Compound; System; Method; Remark; BE(C 1s) relative to E_vac of the surface prior to adsorption (single-line experimental calibration) [eV]
amorphous SiO2 with 4.1 OH per nm²; "C atom (in C6H20AlN3; bonded to 3 H and N; C-N 1.45 Å; one of 2 alike) of reacted Al(NMe2)3 (turned into C6H20AlN3 (with H2 from the slab, on O)), coverage 0.69 per nm²"; HSE06 ΔSCF on r2SCAN+rVV10 geometries; "its lab check passed, but had no case like this; one small patch, and a learned potential made the glass; the surface is metastable, as it has a lower form; other products may be lower"; 291.11